Simulation summary

Crystal	Symmetry	System	lab value	Theory	Remark	Result
Ag1 O8 P2 Rh1	No. 12	-	-	DFT-PBEsol	-	net spin moment 0.0 μB per atom
Al1 Fe1 Sn1	No. 107	(001) biaxial strain, ε∥ = +2.25%, ε⊥ = 0	-	PBEsol+DMFT	-	maximum long-time d-shell magnetic moment in the paramagnetic phase 0.980 μ_B; largest instantaneous d-shell magnetic moment 1.889 μ_B; quasi-particle mass in units of the bare band mass 3.116
S2 Sb4 Se1 Te3	No. 44	-	-	DFT-HSE06	doubtful: it includes the strain energy of another functional's geometry	E_form 0.1 eV per atom
Cu2 Ga1 Zr1	No. 194	-	-	DFT-PBEsol	-	V/N 15 Å³ per atom
Au1 S2 V1	No. 166	-	-	PET-MAD-S 1.6 (machine-learned potential)	-	E_form -0.8 eV per atom
Cd1 Mg1 N1 Sc1	No. 6	Pm chemical order, 33% hetero-pairs	-	DFT-PBEsol	-	ΔE vs. P2/m order -9.842 meV per atom
TaCo4Al5	P4/mmm	-	-	DFT-HSE06	-	lowest Γ-point phonon frequency excluding acoustic modes (imaginary reported as negative) 78.32 cm⁻¹
H1 I1 Te1 Zr1	No. 160	-	-	DFT (LDA)	-	V/N 21 Å³ per atom
Al8 Fe9 In4	No. 1	+1.5% biaxial strain parallel to (100)	-	DFT-HSE06	-	net spin moment 1.0 μB per atom
Au1 Bi1 Sn1	No. 216	-	-	DFT (LDA)	-	density of electronic states g(E) within roughly 0.2 eV on either side of the Fermi level 0.392 states/eV per atom; mean Fermi velocity ⟨vF⟩ 7.332 10⁵ m/s
Cu1 Mo1 Pd1 Pt1	No. 216	-	-	DFT-r2SCAN	-	V/N 15 Å³ per atom
Co3 Cu1 Pt2	No. 12	-2.25% biaxial strain parallel to (001)	-	EAM (force field)	-	strain energy per atom 7.488 meV per atom; average in-plane stress (σxx + σyy)/2 (tensile > 0) -4.540 GPa
Ni7 V2	No. 12	in the unit cell of Ta2Ni7	-	DFT-r2SCAN	-	average nearest-neighbor distance ⟨dNN⟩ 2.374 Å; V-site bond length averaged over the 16 nearest neighbours 2.775 Å
infinite-layer SrCuO2	P4/mmm	at 4 GPa	SrCuO2 (Cmcm) at ambient pressure: density = 5.32 g/cm³ (single crystal, X-ray density); SrCuO2 (P4/mmm): a = 3.925 Å (synthesised at high pressure and temperature)	DFT-r2SCAN	-	lattice parameter along the a axis 3.878 Å; cell parameter along the c axis 3.390 Å; volumetric mass density 5.966 g/cm³; average nearest-neighbor distance ⟨dNN⟩ 2.098 Å; distance from oxygen to the closest atom in its first coordination shell 1.939 Å; longest O–X distance (X = first-shell neighbor) 1.939 Å
Y2Ni4In3	P-3m1	-	-	HLE17	-	density of electronic states g(E) within roughly 0.2 eV on either side of the Fermi level 0.640 states/eV per atom
pyrite-type silica	No. 205	-	SiO2 (phase not stated): bulk modulus = 37.8 GPa (298 K, crystalline, molar volume 22.69 cm3)	AM05	-	bulk modulus B 331 GPa